First-principles data

MoO(OH)Br2* dissociation to MoOBr2* + OH* on β-Mo2N(001) (Mo/N termination)
functional: RPBE//rev-vdW-DF2
remark: this method puts whole depositions too far uphill
surface reaction energy ΔE, each adsorbate in its own cell: 0.82 eV

bare Ru(0001), reaction Ru(tmm)(CO)3 → C7H5O3Ru* + H* (by C-H scission; Ru(tmm)(CO)3 = tricarbonyl(trimethylenemethane)ruthenium) at a full inhibitor layer of bis(dimethylamino)dimethylsilane (bound by SiMe2(NMe2)2 → SiC6H17N2* + ½ H2; 1.9 per nm²), 1.57 nm² cell
functional: optB88-vdW//r2SCAN+rVV10
remark: not checked against measurements; the inhibitors move aside, over an unknown barrier
E(adsorbed products) − E(separated reactants): -0.02 eV

a-SiO2 with a surface OH coverage of 4.1 per nm², reaction O-H* + SiH3(NSi2H6) → O-SiH2(NSi2H6)* + H2, simulation cell cross-section 1.45 nm²
functional: optB88-vdW//r2SCAN+rVV10
remark: not checked against measurements; one patch of a glass that a learned potential made; the slab has a lower form
E(adsorbed products) − E(separated reactants): -1.54 eV
ΔEr for non-interacting reactants going to non-interacting products: -1.46 eV
energy of desorption of the volatile product: 0.08 eV

Ir(111) with 1.0 Cl/nm² on the terrace, etch step *IrCl2 + *Cl → IrCl3(g) (the Ir is an adatom, and takes Cl from the terrace), 1.02 nm^2 surface supercell
functional: RPBE//r2SCAN+rVV10
remark: not checked against measurements; other bonds change too; the initial surface has a lower form
reaction energy to the adsorbed products, before desorption: 0.43 eV